{"formula": "NiHfS2", "sg": "P3m1, #156", "case": "temperature: 600, doping: 21", "xc": "a constant relaxation time in r²SCAN with spin-orbit coupling", "thermopower at 600 K for electron doping of 10²¹ cm⁻³ within the constant scattering time approximation [μV K⁻¹]": -159, "thermopower at 600 K for hole doping of 10²¹ cm⁻³ within the constant scattering time approximation [μV K⁻¹]": 44}
{"formula": "Lu4Nb2O11", "sg": "P2, #3", "xc": "r2SCAN", "enthalpy of formation [eV atom⁻¹]": -3.45}
{"formula": "delafossite CuRhO2", "sg": "R-3m, #166", "case": "temperature: 300, mass of: O, mass: 32.0", "xc": "Boltzmann equation in r²SCAN, with O's mass set to 32", "directionally averaged κ_L at 300 K from the r2SCAN phonon BTE with one element's mass altered [W/m-K]": 59.34, "r2SCAN Boltzmann-transport lattice thermal conductivity κ_l along the best-conducting direction at 300 K after mass substitution on one element [W/m-K]": 60.47, "κ_lat along the lowest-conductivity axis (T = 300 K, BTE, r²SCAN, mass of one atomic species changed) [W/m-K]": 57.08, "lattice thermal conductivity anisotropy κ_max/κ_min at 300 K with one element's mass changed (BTE, r2SCAN)": 1.06, "isotopically pure average lattice thermal conductivity at 300 K (r2SCAN, BTE, one element's mass changed) [W/m-K]": 60.41, "mean fractional linewidth ⟨Γ/ω⟩ at T = 300 K from the phonon BTE (r2SCAN, one element assigned a different mass) [%]": 0.7}
{"formula": "Sn3S2Br2", "sg": "C2/m", "xc": "DD-RSH-CAM with spin-orbit coupling", "calculated band gap [eV]": 1.45}
{"formula": "Ca2Mg2WSb2O12", "sg": "C2/m, #12", "xc": "HSE06", "calculated minimum direct band gap [eV]": 4.44}
{"formula": "K2O2", "sg": "Cmce, #64", "xc": "r²SCAN+rVV10", "net magnetic moment μ [μ_B/atom]": 0.00}
{"formula": "wulfenite (PbMoO4)", "xc": "r2SCAN", "high-frequency dielectric constant": 4.91, "frequency of the lowest Γ-point optical mode [cm-1]": 60, "highest optical phonon frequency for q → 0 including the nonanalytic term [cm-1]": 893}
{"formula": "PrMgPdZn3", "sg": "R3m, #160", "xc": "PBEsol, at 300 K with vibrations", "atomic volume at 300 K with phonon contributions (PBEsol) [Å^3/atom]": 18.08}